Task: estimate the MACE-MPA-0 (machine-learned potential) result for a neutral barium-site vacancy (V_Ba) in BaSrTe2 (P4/mmm) (pure-element reservoirs, 32-atom supercell).
Answer: ΔEf 4.45 eV

Task: estimate the DFT-PBEsol result for the (100) surface of UMn4P2 (P42/mnm) (7.0-Å-thick slab) (remark: doubtful).
Answer: average DOS within approximately ±0.2 eV of the Fermi level 1.107 states/eV per atom, spin polarization around the Fermi energy 36.83 % and largest atomic spin magnetic moment 2.217 Bohr magnetons

Q: What does SevenNet-0 (machine-learned potential) give for RuCuO4 (P21/c)?
A: The shear modulus (VRH average) is 37.90 GPa, the isotropic Young's modulus in the Voigt–Reuss–Hill (VRH) scheme is 104.3 GPa, the isotropic Poisson ratio (VRH) is 0.375, the longitudinal acoustic velocity (polycrystalline average) is 5.616 km s⁻¹, the speed of sound (shear waves, polycrystal) is 2.508 km s⁻¹ and the Debye temperature from elastic wave velocities is 384.7 K.

Q: What does DFT-HSE06 give for the (11-20) surface of InGa4P5 (R3m) (5.9-Å-thick slab)?
A: The calculated lowest direct bandgap is 1.294 eV.

Task: estimate the SevenNet-l3i5 (machine-learned potential) result for Fe substituting for As in Cu3AsS4 (Pmn21) (1 in 4).
Answer: substitution energy -0.74 eV

Q: What does DFT-PBEsol give for Mg2AsP7 (P1)?
A: The bulk modulus K is 60 GPa.

Task: estimate the PET-OMat-S (machine-learned potential) result for Al3Sc6In2GaN12 (P-1).
Answer: shear modulus (VRH average) 114.0 GPa, isotropic Young's modulus in the Voigt–Reuss–Hill (VRH) scheme 287.6 GPa, ω_max(Γ) of the simulation cell 677.5 1/cm, enthalpy of mixing ΔH_mix from the P2/m end members AlSc2InN4 and AlSc2GaN4 5.683 meV/atom, isotropic Poisson ratio (VRH) 0.261 and longitudinal acoustic velocity (polycrystalline average) 8.244 km s⁻¹

Q: What does DFT-HSE06 give for the (100) surface of Pd2GeSi (P21) (4.9-Å-thick slab) (remark: doubtful: it includes the strain energy of another functional's geometry)?
A: The surface energy per unit area is 0.60 J/m^2.

Q: What does SOGGA give for substitutional niobium on the scandium site (Nb_Sc) in YScRhNi (F-43m) (1 of 8 replaced) (remark: doubtful: it includes the strain energy of another functional's geometry)?
A: The substitution energy is 1.39 eV.

Task: estimate the DFT-HSE06 result for Ba2CN2BrI (P1).
Answer: average volume per atom 29.6 A^3/atom

Task: estimate the mBEEF result for the (110) surface of CsRb4Br5 (I4/mmm) (3.5-Å-thick slab).
Answer: calculated lowest direct bandgap 4.729 eV

Task: estimate the PET-MAD-S 1.6 (machine-learned potential) result for Ti2GeN (P63/mmc).
Answer: E_f -1.35 eV/atom

Task: estimate the LAK result for a free-standing 2D crystal of Te2As2Se (R-3m) (thickness of 3 layers).
Answer: electron affinity 3.90 eV

Q: What does MVS give for the (110) surface of MnRh2Al (Fm-3m) (4.2-Å-thick slab) (remark: doubtful)?
A: The spin polarization around the Fermi energy is 22.66 %.

Q: What does r2SCAN+D3(BJ)-ATM give for substitutional iodine on the selenium site (I_Se) (site 1 of 2) in BeCdSe2 (Pna21) (1 of 16 replaced) (remark: doubtful: it includes the strain energy of another functional's geometry)?
A: The substitution energy is 2.30 eV.

Q: What does DFT (LDA) give for CuAl5 (P4/mmm)?
A: The average DOS within approximately ±0.2 eV of the Fermi level is 0.365 states/eV per atom.